## ordered Sn0.125Si0.875 (P3m1), indium-on-silicon substitution (site 1 of 7), 1 in every 28 substituted
r²SCAN results
DOS near EF (about ±0.4 eV): 0.108 states/eV per atom

## GeSi3C3Sn (P3m1), antimony-on-silicon substitution (next to 3 C), 1 in every 12 substituted
SCAN results
DOS near EF (about ±0.4 eV): 0.159 states/eV per atom

## V2NbC3 (P-3m1)
GGA-PBE results
DOS near EF (about ±0.4 eV): 0.528 states/eV per atom

## Fe6Co4NiPt (C2/m)
GGA-PBE results
DOS near EF (about ±0.4 eV): 0.916 states/eV per atom
spin polarization P close to the Fermi level: -59.25 %
maximum site-projected spin moment: 2.717 Bohr magnetons

## CaMg9Co2 (P6/mmm)
GGA-PBEsol results
DOS near EF (about ±0.4 eV): 0.712 states/eV per atom

## ordered Na0.5Li0.5Ca3N (P-6m2)
GGA-PBE results
DOS near EF (about ±0.4 eV): 0.546 states/eV per atom

## rutile-type IrO2, nitrogen-on-oxygen substitution, 1 in every 16 substituted
GGA-PBEsol results
DOS near EF (about ±0.4 eV): 0.446 states/eV per atom

## Sn3SiGe4 (P3m1), neutral Sn interstitial, 32-atom cell
RPBE results
DOS near EF (about ±0.4 eV): 0.234 states/eV per atom

## WC-type NbN, neutral boron interstitial, -0.8% biaxial strain in the (0001) plane, 36-atom supercell
r²SCAN results
remark: doubtful
DOS near EF (about ±0.4 eV): 0.194 states/eV per atom

## Mn2P (P-62m)
GGA-PBEsol results
DOS near EF (about ±0.4 eV): 0.909 states/eV per atom
spin polarization P close to the Fermi level: 20.30 %
maximum site-projected spin moment: 2.539 Bohr magnetons
experiment: ordered moment 0.02 μB (hexagonal, for Mn, 4.2 K, Mn I site)

## Pb3SiC2, 2D sheet
GGA-PBEsol results
DOS near EF (about ±0.4 eV): 0.317 states/eV per atom

## LaPd2Ge2 (I4/mmm)
GGA-PBE results
DOS near EF (about ±0.4 eV): 0.595 states/eV per atom

## PtIr2Au3 (P4mm)
WC results
DOS near EF (about ±0.4 eV): 0.663 states/eV per atom

## Ga4Sb3P (P-43m)
GGA-PBE results
remark: doubtful
DOS near EF (about ±0.4 eV): 0.044 states/eV per atom

## TiSnS2Se2, 2D sheet
GGA-PBE results
DOS near EF (about ±0.4 eV): 0.252 states/eV per atom

## Ba2TiNbO6 (Cmmm)
r²SCAN results
DOS near EF (about ±0.4 eV): 0.225 states/eV per atom

## SnGe (P-3m1), P substituting for Ge (next to 1 Ge and 3 Sn), 6.25% P
optB88-vdW results
DOS near EF (about ±0.4 eV): 0.165 states/eV per atom

## Hf3SSe2Te3 (P3m1), Cl substituting for Te (site 2 of 3), 16.7% Cl
r²SCAN results
DOS near EF (about ±0.4 eV): 0.274 states/eV per atom

## WTiO4 (Pnc2)
GGA-PBEsol results
DOS near EF (about ±0.4 eV): 0.635 states/eV per atom

## RuCuAl4 (P4/nmm), Mn substituting for Ru, 1 in 4
GGA-PBE results
DOS near EF (about ±0.4 eV): 0.501 states/eV per atom
spin polarization P close to the Fermi level: -12.05 %
maximum site-projected spin moment: 2.402 Bohr magnetons

## Si2CGe (P63mc), neutral Si vacancy (4-fold site), 32-atom cell
GGA-PBE results
DOS near EF (about ±0.4 eV): 0.177 states/eV per atom

## Pd3Hg (P63/mmc)
LDA results
remark: doubtful
DOS near EF (about ±0.4 eV): 0.784 states/eV per atom

## TaMoSSe3 (P3m1), chlorine-on-selenium substitution (site 1 of 3), 16.7% Cl doping, +1% biaxial strain in the (0001) plane
MS2 results
DOS near EF (about ±0.4 eV): 0.186 states/eV per atom

## MnFeNi6 (Fm-3m)
GGA-PBEsol results
DOS near EF (about ±0.4 eV): 0.828 states/eV per atom
spin polarization P close to the Fermi level: -26.23 %
maximum site-projected spin moment: 3.086 Bohr magnetons